PET-OMat-S (machine-learned potential) predicts that Rb2MnF5 [P4/mmm, tetragonal] has a volume of 20.2 Å³ per atom.
MACE-MPA-0 (machine-learned potential) predicts that HfZr7C4As [R3m, rhombohedral] has an elastic constant C44 of 41.39 GPa, a Poisson's ratio (Hill average) of 0.281, a longitudinal speed of sound in a polycrystal of 5.228 km/s, a transverse speed of sound in a polycrystal of 2.886 km/s and an elastic Debye temperature of 365.8 K.
MACE-MPA-0 (machine-learned potential) gives FeMnCo2Pt8 [P-31m, trigonal] (remark: without LO-TO splitting) a highest zone-center phonon of 249 cm⁻¹.
Experimentally, Cu3AsS4 (enargite, Pmn21) has a formation enthalpy of -179 kJ/mol, or -0.2319 eV/atom (298.15 K). LDA predicts that Cu3AsS4 [Pc, monoclinic] (remark: doubtful: it includes the strain energy of another functional's geometry) has a formation energy of -0.26 eV per atom.